Calculated properties

Compound, Symmetry, Case, Theory, Remark, Result
Zr-Hf-Al compound Zr3HfAl8, P3m1, -, PBEsol, -, D(E) averaged from about 0.4 eV below to about 0.4 eV above EF 0.373 states/eV per atom; Voigt–Reuss–Hill shear modulus 94.26 GPa; Hill Young's modulus EH 224.5 GPa; C11 256.8 GPa; C12 53.24 GPa; C13 59.11 GPa
PdCuAsS, P4/nmm, -, PBEsol, -, bulk modulus 79 GPa
InAl2N3 (indium aluminum nitride), P3m1, P = 1.5 GPa, r²SCAN, -, ΔV/V0 -0.814 %
Zn4SSe2Te, Pmm2, +3.6% shear strain between [100] and [010], PBEsol, without LO-TO splitting, top zone-centre optical mode 286 cm-1
CsOsF6 (cesium hexafluoroosmate(V)), R-3, -, PBEsol, -, E_form -2.19 eV atom⁻¹
Mg2Cd3SSe4, Imm2, -, PBEsol, doubtful, average electronic part of the relative permittivity 6.056; isotropically averaged refractive index n(λ → ∞) 2.461
Cd4SSeTe2, P3m1, -, Stillinger-Weber (force field), without LO-TO splitting, top zone-centre optical mode 343 cm-1
Cs2CuCl (cesium copper chloride), Cmcm, using the Cs2AgCl cell parameters, r²SCAN, -, "mean nearest-neighbour (NN) spacing 3.207 Å; ⟨dNN⟩ (Cu site, 2-fold coordination) 2.570 Å"